{"compound": "Hg₂SO₄", "space_group": "P2/c", "system": "-2% biaxial strain in the (001) plane", "method": "PBE0@PBE", "calculated band gap [eV]": 4.0}
{"compound": "ordered ScIn₀.₅Ga₀.₅O₃", "space_group": "P6̄m2", "system": "at 3 GPa", "method": "DFT-PBEsol", "calculated band gap [eV]": 2.5}
{"compound": "CdZn3Te4", "space_group": "Amm2", "system": "+2.4% uniaxial strain along [001]", "method": "TPSS", "calculated band gap [eV]": 1.0}
{"compound": "ScBiAu₂O₄", "space_group": "P3̄m1", "method": "DFT-r2SCAN", "calculated band gap [eV]": 1.5}